Task: estimate the HSE06 result for SnZnS₂ in P6₃mc.
Answer: electron effective mass 0.47 m0

Q: What does HSE06+D3(BJ) give for C₁₈H₁₀Cl₂O₂S₂ in P1̄ (remark: doubtful)?
A: The electron effective mass is 5.06 m0.

Task: estimate the PBEsol result for K₂Fe₂AlGaH₁₂ in C2 (biaxially strained by -1.5% in the (001) plane).
Answer: electron effective mass 1.33 m0

Q: What does LDA give for C₂₄H₁₅F₆O₈BiS₈ in P1̄?
A: The electron effective mass is 2.87 m0.

Task: estimate the TM result for cubic BaZrO3 in Pm-3m (-3% biaxial strain in the (110) plane).
Answer: electron effective mass 0.48 m0

Q: What does HSE06 give for tetragonal tungsten bronze K₂LaNb₅O₁₅ in P4/mbm (biaxially strained by -2.4% in the (001) plane)?
A: The electron effective mass is 0.70 m0.

Task: estimate the r2SCAN result for Pb3Cd2Te5 in R-3m (remark: doubtful: the gap is so narrow that the bands may be inverted).
Answer: electron effective mass 0.15 m0

Q: What does PBEsol give for La3CuHfSe7 in P63 (remark: doubtful: it relaxed to a cell whose proportions differ from the given one's by over 8%)?
A: The electron effective mass is 1.06 m0.

Q: What does PBEsol give for Rb₄O₈ICl₃ in Imm2?
A: The electron effective mass is 0.84 m0.

Q: What does LDA give for GaBN₂ in Aem2?
A: The electron effective mass is 0.67 m0.

Q: What does AM05 give for Hf3Si3N8 in C2?
A: The electron effective mass is 0.66 m0.

Q: What does r2SCAN+rVV10 give for C₂₈H₂₂O₂S₄ in P2₁/c (at 1 GPa)?
A: The electron effective mass is 2.18 m0.